Calculated properties

| crystal | space group | case | theory | remark | formation energy [eV] |
|---|---|---|---|---|---|
| HfGeO4 | I41/a | neutral Hf-on-Ge antisite, 24-atom cell, from the pure elements | MACE-MPA-0 (machine-learned potential) | - | -5.03 |
| NaLiTaNbO6 | R3 | neutral Nb-on-Na antisite, 40-atom cell, from the pure elements | DFT (PBE) | doubtful: it includes the strain energy of another functional's geometry | 3.05 |
| Cd4HgMg2Te8Zn | Imm2 | neutral antisite Zn on the Mg sublattice (Zn_Mg) (site 1 of 2), 32 atoms per supercell, pure elements as reference | PET-OMat-S (machine-learned potential) | - | 0.89 |
| Ge2Si | P3m1 | neutral Ge-site vacancy (V_Ge) (next to 1 Ge and 3 Si), supercell size: 24 atoms, chemical potential limit: Ge-rich | DFT (PBE) | doubtful | 2.22 |
| SrHfCu2Sb4 | P4mm | neutral O interstitial, 32-atom cell, from the pure elements | MACE-MPA-0 (machine-learned potential) | - | -2.36 |
| Ge3Sn | P3m1 | neutral Sn-site vacancy (V_Sn) (site 2 of 2), supercell size: 32 atoms, chemical potential limit: Sn-rich | PET-MAD-S 1.6 (machine-learned potential) | - | 0.28 |
| GeN4Si2 | Imma | neutral Si-site vacancy (V_Si) (6-fold site), 28 atoms per supercell, pure elements as reference | PBE+D3(BJ) | doubtful: it includes the strain energy of another functional's geometry | 8.79 |
| Al3Ni | Cmmm | neutral Ni-site vacancy (V_Ni), supercell size: 48 atoms, chemical potential limit: Ni-rich | DFT (r2SCAN) | - | 1.62 |
| Al6GaP7 | Cm | neutral P-site vacancy (V_P) (site 1 of 7), 42 atoms per supercell, pure elements as reference | DFT (PBEsol) | - | 4.12 |
| ilmenite-type GeMgO3 | R-3 | neutral Ge-site vacancy (V_Ge), 40 atoms per supercell, pure elements as reference | DFT (PBEsol) | - | 11.32 |
| α-Ge3N4 | - | neutral Ge-site vacancy (V_Ge) (site 1 of 2), supercell size: 28 atoms, chemical potential limit: Ge-rich | DFT (PBE) | doubtful: it includes the strain energy of another functional's geometry | 8.97 |
| Hf2S5SeTa | P3m1 | neutral S-site vacancy (V_S) (site 5 of 5), 36 atoms per supercell, pure elements as reference | PET-MAD-S 1.6 (machine-learned potential) | doubtful: it includes the strain energy of another functional's geometry | 3.11 |
| antifluorite GeMg2 | - | neutral Ge-site vacancy (V_Ge), supercell size: 24 atoms, chemical potential limit: Mg-rich | DFT (PBE) | doubtful: it includes the strain energy of another functional's geometry | 1.42 |
| Co2NiSi6 | P-3m1 | neutral antisite Si on the Co sublattice (Si_Co), 36 atoms per supercell, pure elements as reference | DFT (PBEsol) | - | 3.13 |
| GeO16Si6Sn | C2 | neutral O-site vacancy (V_O) (site 3 of 8), 24 atoms per supercell, pure elements as reference | DFT (r2SCAN) | - | 4.06 |
| Ge3Si5 | P3m1 | neutral Si-site vacancy (V_Si) (site 3 of 5), supercell size: 32 atoms, chemical potential limit: Si-rich | DFT (PBEsol) | - | 2.41 |
| GeSi5Sn2 | Cm | neutral Si interstitial (Si_i), 32 atoms per supercell, pure elements as reference | DFT (r2SCAN) | - | 2.97 |
| C3N6Na5 | Im-3m | neutral antisite N on the C sublattice (N_C), 28 atoms per supercell, pure elements as reference | MACE-MPA-0 (machine-learned potential) | - | -0.29 |
| Mg2N4SiSn | I-4 | neutral Mg-site vacancy (V_Mg) (site 2 of 2), 32 atoms per supercell, pure elements as reference | DFT-LDA | doubtful: it includes the strain energy of another functional's geometry | 5.76 |
| PdSSe | P212121 | neutral antisite Se on the S sublattice (Se_S), 24 atoms per supercell, pure elements as reference | optB88-vdW | doubtful: it includes the strain energy of another functional's geometry | 0.34 |
| stishovite (O2Si) | P42/mnm | neutral O-site vacancy (V_O), supercell size: 24 atoms, chemical potential limit: Si-rich | DFT (r2SCAN) | doubtful: it includes the strain energy of another functional's geometry | 2.60 |
| C2NNbW2 | P3m1 | neutral N interstitial (N_i), 24 atoms per supercell, pure elements as reference | DFT (PBEsol) | doubtful: it includes the strain energy of another functional's geometry | 3.53 |
| Co6MoTa | P-6m2 | neutral Co-site vacancy (V_Co) (site 2 of 2), 24 atoms per supercell, pure elements as reference | SevenNet-l3i5 (machine-learned potential) | - | 1.51 |
| Ge5Si | P3m1 | neutral Si interstitial (Si_i), supercell size: 24 atoms, chemical potential limit: Si-rich | DFT-LDA | doubtful | 3.53 |
| MoNbS2Se2 | P-6m2 | neutral antisite S on the Se sublattice (S_Se), 24 atoms per supercell, pure elements as reference | rev-vdW-DF2 | doubtful: it includes the strain energy of another functional's geometry | -0.69 |
| S3Te2Zn5 | C2 | neutral Zn-site vacancy (V_Zn) (site 3 of 3), 40 atoms per supercell, pure elements as reference | DFT (PBEsol) | - | 2.50 |
| C3Ge2Si4Sn | P3m1 | neutral C-site vacancy (V_C) (site 2 of 3), 30 atoms per supercell, pure elements as reference | DFT (PBE) | - | -0.04 |
| Al4Sr | I4/mmm | neutral Al-site vacancy (V_Al) (5-fold site), supercell size: 25 atoms, chemical potential limit: Sr-rich | WC | doubtful: it includes the strain energy of another functional's geometry | 0.61 |
| AgTa3 | Pm-3n | neutral antisite Ta on the Ag sublattice (Ta_Ag), supercell size: 32 atoms, chemical potential limit: Ag-rich | PET-MAD-S 1.6 (machine-learned potential) | - | -1.51 |
| Ge5Si7 | P3m1 | neutral Ge-site vacancy (V_Ge) (site 4 of 5), supercell size: 36 atoms, chemical potential limit: Si-rich | DFT-LDA | doubtful: it includes the strain energy of another functional's geometry | 3.38 |
| Al4Bi2PSb | P3m1 | neutral P-site vacancy (V_P), 32 atoms per supercell, pure elements as reference | DFT (PBE) | - | 2.85 |
| AlInO3 | R32 | neutral interstitial H atom (H_i), 40 atoms per supercell, pure elements as reference | DFT-LDA | - | 1.80 |